Computed values

ScGe2 (Cmcm), (100) surface, 3.9 Å film | GGA-PBEsol | surface energy σ: 1.49 J/m²
PdIr3Ca2Ge4 (P-4m2), point defect B(i)[0], 30-atom simulation cell | GGA-PBEsol | average DOS within approximately ±0.4 eV of the Fermi level: 0.459 states/eV per atom
CoScBN (P4/nmm) | HISS | average DOS within approximately ±0.4 eV of the Fermi level: 0.116 states/eV per atom
Sn2InAl2PtSr3 (Amm2) | DFT-LDA (remark: doubtful: it includes the strain energy of another functional's geometry) | heat of formation: -0.62 eV per atom
OsRuTe4 (P2/m), point defect Te(Os)[0], 24-atom simulation cell | BEEF-vdW (remark: doubtful: the moment doesn't fit the electron count, so bands are partly filled on this k-mesh) | computed energy gap between occupied and unoccupied states: 0.000 eV
AlFe3 (I4/mmm) | GAM | average DOS within approximately ±0.2 eV of the Fermi level: 0.957 states/eV per atom | DOS spin polarization near E_F: -58.47 % | largest single-site spin moment (m_max): 2.583 μB [lab value: AlFe3 (Fm-3m): ordered moment 1.46 μB (for Fe, Fe II site, average)]
Pb4STe2Se (I4/mmm) | r²SCAN | V/N: 31.6 A^3/atom
La2TaN3O (Immm), neutral Ta vacancy, 35-atom cell | GGA-PBEsol (remark: doubtful: the cell isn't fully relaxed) | total magnetic moment per cell: 0.777 μB | largest single-site spin moment (m_max): 0.387 μB
Ta2NbV2C5 (R-3m), point defect Ge(C) (next to 3 Nb and 3 V), 1 out of 20 | HSEsol (remark: doubtful: the cells may differ in a second way, such as a distortion that only some of them made, so their differences needn't come from the stated change) | average DOS within approximately ±0.4 eV of the Fermi level: 0.241 states/eV per atom
alpha-TeO2 (P41212), (100) surface, 12.1 Å film | mBEEF (remark: doubtful: it includes the strain energy of another functional's geometry) | surface energy σ: 0.38 J/m²
Ti2Pd2Ni2InAl (P-4m2) | SG4 | average DOS within approximately ±0.4 eV of the Fermi level: 0.779 states/eV per atom
(100) Au2SrSiSe4 surface (I222), 16.4 Å slab | WC | ionization potential: 5.05 eV